- CuIr2Zr3 [Cmmm, #65], uniaxial strain ∥ [001]: -4.5%: DFT (r2SCAN) density of states within about 0.2 eV of the Fermi level 0.671 states/eV per atom, uniaxial stress, positive in tension -1.384 GPa
- Ni2Sn3 [P-3m1]: hybrid DFT (HSE06) density of states within about 0.2 eV of the Fermi level 0.383 states/eV per atom
- IrMnZr [Imma, #74]: DFT (PBEsol) density of states within about 0.2 eV of the Fermi level 0.982 states/eV per atom, largest spin moment on one atom 2.155 μB
- Al2Ba2OP2 [I4/mmm, #139]: BLYP density of states within about 0.2 eV of the Fermi level 0.322 states/eV per atom
- CrMn2Pt [Fm-3m, #225]: LDA (VWN) (remark: doubtful) density of states within about 0.2 eV of the Fermi level 1.104 states/eV per atom, mean Fermi velocity 2.989 10⁵ m/s, spin polarisation near the Fermi level -14.94 %, largest spin moment on one atom 3.531 μB
- Al6Cu3Pt [P3m1, #156], +2.4% (0001) biaxial strain, out-of-plane dimension fixed: DFT (r2SCAN) density of states within about 0.2 eV of the Fermi level 0.269 states/eV per atom, energy relative to the unstrained cell 15.18 meV/atom, mean in-plane stress, positive in tension 6.404 GPa
- Hf4InSn [Cmmm]: r2SCAN+rVV10 density of states within about 0.2 eV of the Fermi level 0.431 states/eV per atom
- Nb2PtPd3 [Pmm2], +1.5% biaxial strain in the (100) plane, other dimensions held: r2SCAN-L density of states within about 0.2 eV of the Fermi level 0.641 states/eV per atom
- AgHfMgY [P4mm, #99]: hybrid DFT (HSE06) density of states within about 0.2 eV of the Fermi level 0.789 states/eV per atom, mean Fermi velocity 3.694 10⁵ m/s
- Fe4Hf3V [P4/mmm, #123]: N12 density of states within about 0.2 eV of the Fermi level 0.737 states/eV per atom, spin polarisation near the Fermi level 46.79 %, largest spin moment on one atom 0.616 μB, magnetocrystalline anisotropy (positive for an easy axis) 0.002 meV/atom, magnetocrystalline anisotropy per volume (positive for an easy axis) 0.027 MJ/m³, orbital moment of the most magnetic element 0.007 μB
- Se4Te2VW2 [P3m1, #156]: rev-vdW-DF2 density of states within about 0.2 eV of the Fermi level 0.264 states/eV per atom, spin polarisation near the Fermi level -28.32 %, largest spin moment on one atom 0.765 μB
- Ge2NbTaZr2 [Immm, #71]: DFT (LDA) (remark: doubtful: the average over energy may be far from the value at the Fermi level itself, and can even change the other way) density of states within about 0.2 eV of the Fermi level 0.487 states/eV per atom
- Ir3Y2Zr [P4/mmm, #123], under biaxial strain of +1% in the (001) plane: DFT (LDA) (remark: doubtful) density of states within about 0.2 eV of the Fermi level 0.583 states/eV per atom
- Br6CdOs [R-3, #148]: LAK density of states within about 0.2 eV of the Fermi level 0.940 states/eV per atom
- Mn8O [Fm-3m, #225]: vdW-DF-cx (remark: doubtful) density of states within about 0.2 eV of the Fermi level 0.996 states/eV per atom, spin polarisation near the Fermi level 37.29 %, largest spin moment on one atom 2.020 μB
- RuTa [P4/mmm, #123], uniaxial strain ∥ [001]: -0.75%: DFT (r2SCAN) density of states within about 0.2 eV of the Fermi level 0.929 states/eV per atom, mean Fermi velocity 5.038 10⁵ m/s, energy relative to the unstrained cell 0.770 meV/atom, uniaxial stress, positive in tension -1.806 GPa
- Bi2RuTiO6 [C2/m], at 8 GPa: DFT (r2SCAN) density of states within about 0.2 eV of the Fermi level 0.300 states/eV per atom
- Mn2Zn3Al3 [Pmmm]: MS-B86bl density of states within about 0.2 eV of the Fermi level 0.331 states/eV per atom, spin polarisation near the Fermi level -26.61 %, largest spin moment on one atom 2.934 μB
- Ni2PtRu6 [P-3m1, #164], pressure: 6 GPa: HISS density of states within about 0.2 eV of the Fermi level 0.778 states/eV per atom
- InGaAs2 [R-3m], +0.75% biaxial strain in the (11-20) plane: DFT (r2SCAN) density of states within about 0.2 eV of the Fermi level 0.536 states/eV per atom, mean Fermi velocity 7.533 10⁵ m/s, energy relative to the unstrained cell 0.744 meV/atom, mean in-plane stress, positive in tension 0.853 GPa
- Ir2Cu2Al3 [I4mm], on the lattice of Co2Cu2Al3: hybrid DFT (HSE06) density of states within about 0.2 eV of the Fermi level 0.188 states/eV per atom
- AsCu3Se4 [I-42m, #121], under biaxial strain of +1.5% in the (110) plane: PBEsol+D3(BJ) density of states within about 0.2 eV of the Fermi level 0.343 states/eV per atom
- Ru3As [Pm-3n], on the lattice of Fe3As: PBEsol+SOC density of states within about 0.2 eV of the Fermi level 1.140 states/eV per atom
- yuanjiangite (AuSn), +2% (0001) biaxial strain, out-of-plane dimension fixed: DFT (r2SCAN) density of states within about 0.2 eV of the Fermi level 0.325 states/eV per atom, mean Fermi velocity 11.88 10⁵ m/s, energy relative to the unstrained cell 10.36 meV/atom, mean in-plane stress, positive in tension 3.412 GPa
- AuCd4 [I4/m], on the lattice of AuAg4: BEEF-vdW density of states within about 0.2 eV of the Fermi level 0.338 states/eV per atom
- Zr2WAu [P4/mmm]: DFT (PBEsol) density of states within about 0.2 eV of the Fermi level 0.765 states/eV per atom, mean Fermi velocity 4.233 10⁵ m/s, shear modulus (Hill average) 49.26 GPa, Young's modulus (Hill average) 134.0 GPa, elastic constant C11 239.2 GPa, elastic constant C12 134.8 GPa
- AgSc2 [I4/mmm, #139]: AM05 density of states within about 0.2 eV of the Fermi level 1.887 states/eV per atom, mean Fermi velocity 1.948 10⁵ m/s
- TiCo5 [F-43m], on the lattice of HfCo5: mBEEF (remark: doubtful) density of states within about 0.2 eV of the Fermi level 0.931 states/eV per atom, spin polarisation near the Fermi level -59.22 %, largest spin moment on one atom 1.959 μB
- InAg2Sb [P4/mmm]: DFT (r2SCAN) density of states within about 0.2 eV of the Fermi level 0.428 states/eV per atom, mean Fermi velocity 9.135 10⁵ m/s
- CoCuNb2 [I4/mmm, #139], [110] axis strained by +3%, remaining dimensions unchanged: hybrid DFT (HSE06) density of states within about 0.2 eV of the Fermi level 0.718 states/eV per atom, energy relative to the unstrained cell 12.37 meV/atom, uniaxial stress, positive in tension 8.816 GPa
- BaCu3O4 [Cmmm, #65], uniaxial strain ∥ [100]: -0.75%: DFT (PBEsol) density of states within about 0.2 eV of the Fermi level 0.337 states/eV per atom, spin polarisation near the Fermi level 2.16 %, uniaxial stress, positive in tension -1.517 GPa
- CoNiRhV [Pmmm, #47]: DFT (LDA) density of states within about 0.2 eV of the Fermi level 0.784 states/eV per atom, mean Fermi velocity 2.536 10⁵ m/s, spin polarisation near the Fermi level -16.38 %, largest spin moment on one atom 0.486 μB